[HSE06 hybrid DFT] trigonal La2Ag2SiSn (P3m1, No. 156) (remark: doubtful: it includes the strain energy of another functional's geometry): formation energy from the elements = -0.7 eV per atom
[r2SCAN meta-GGA] tetragonal Mo2CaSrO8 (I-4, No. 82): average electron effective mass = 2.73 m_0
[PET-OMAD-S+D3(BJ) (machine-learned potential)] trigonal Zn3CdS3Te (P3m1, No. 156): elastic constant C44 = 17.92 GPa, Poisson's ratio (Hill) = 0.353, polycrystalline longitudinal elastic wave velocity v_l = 4.305 km s⁻¹, polycrystalline shear wave velocity = 2.051 km s⁻¹, Debye temperature Θ_D from the average sound velocity = 246.5 K
[DFT (PBEsol)] orthorhombic ZnCaBaTe3 (Cmcm, No. 63), +4.5% shear strain between [001] and [100]: ε(0) = 15
[PET-MAD-S 1.6 (machine-learned potential)] NaCl-type ScS, -2.25% uniaxial strain along [001]: strain energy per atom = 7.142 meV per atom, uniaxial stress (tension positive) = -5.982 GPa
[PET-OMAD-S (machine-learned potential)] TaWMoC3 (R3): VRH shear modulus G = 205.5 GPa, aggregate Young's modulus Y (VRH) = 508.5 GPa, elastic constant C11 = 557.3 GPa, elastic constant C12 = 169.5 GPa, elastic constant C13 = 181.0 GPa, elastic constant C33 = 751.9 GPa
[HSE06 hybrid DFT] Ti5In (P-62m): lowest zone-center optical phonon frequency (negative if imaginary) = 116.4 1/cm
[DFT (PBEsol)] tetragonal Zn4Au (I4/mmm, No. 139): density of electronic states g(E) within roughly 0.2 eV on either side of the Fermi level = 0.241 states/eV per atom
[DFT-LDA] triclinic NbTaLi2O6 (P1, No. 1) (remark: doubtful: it includes the strain energy of another functional's geometry): mixing energy relative to LiTaO3 and LiNbO3 in the P-1 structure = 0.609 meV per atom
[PBEsol+DMFT] trigonal MnScAgCl6 (P312, No. 149), on the lattice of KScMnCl6: calculated bandgap = 3.1 eV
[r2SCAN meta-GGA] LiAg2SbS4 (I-4), -0.5% uniaxial strain along [110]: strain energy per atom = 0.080 meV per atom, uniaxial stress (tension positive) = -0.226 GPa
[SevenNet-l3i5 (machine-learned potential)] rhombohedral MgBa4Se5 (R-3m, No. 166): VRH shear modulus G = 11.12 GPa, aggregate Young's modulus Y (VRH) = 30.33 GPa, elastic constant C11 = 45.90 GPa, elastic constant C12 = 35.67 GPa, elastic constant C13 = 28.68 GPa, elastic constant C33 = 57.50 GPa
[r2SCAN meta-GGA] rhombohedral In2B2PSb3 (R3m, No. 160): V/N = 24 Å³ per atom
[r2SCAN meta-GGA] orthorhombic NaK3Rb2Cs2S4 (Fmm2, No. 42): unit-cell edge length a = 10.06 Å, cell parameter along the b axis = 10.07 Å, c = 15.98 Å, theoretical density = 2.892 g/cm³, mean distance to the closest neighbouring atom = 3.127 Å
[r2SCAN+SOC] cubic PdRuP (F-43m, No. 216): V/N = 14 Å³ per atom
[r2SCANh] tetragonal SiC (P42/mnm, No. 136): calculated bandgap = 3.0 eV; vs measured: SiC (6H, P63mc): band gap 3.0 eV (300 K, indirect)
[SCAN+rVV10] ZrNb2N3 (R32): density of electronic states g(E) within roughly 0.4 eV on either side of the Fermi level = 0.328 states/eV per atom
[DFT (PBEsol)] trigonal SnAgKF6 (P312, No. 149): average electron effective mass = 0.67 m_0
[MVS] rhombohedral NiSrBr6 (R-3m, No. 166), on the lattice of RaNiBr6: calculated bandgap = 0.0 eV
[r2SCAN meta-GGA] monoclinic InMgTlI2Br4 (C2, No. 5): theoretical density = 4.660 g/cm³, mean distance to the closest neighbouring atom = 2.794 Å, unit-cell edge length a = 7.179 Å, cell parameter along the b axis = 12.24 Å, c = 7.447 Å, β angle of the conventional unit cell = 93.07 degrees
[r2SCAN meta-GGA] tetragonal Ni3Nb2Mg (P4/mmm, No. 123), +1.6% biaxial strain in the (001) plane: unit-cell edge length a = 2.810 Å, c = 10.72 Å, theoretical density = 7.579 g/cm³, mean distance to the closest neighbouring atom = 2.662 Å, min. Ni–1NN distance = 2.644 Å, maximum first-shell Ni–neighbour separation r_max = 2.810 Å
[SevenNet-l3i5 (machine-learned potential)] tetragonal CdSnSeTe (P4mm, No. 99): formation energy from the elements = -0.4 eV per atom
[DFT (PBEsol)] monoclinic Al3CuIrRu (P2/m, No. 10): electron-phonon resistivity at 300 K = 10 uOhm cm
[DFT-LDA] Te4Sb3AsCl4 (Cm): V/N = 29 Å³ per atom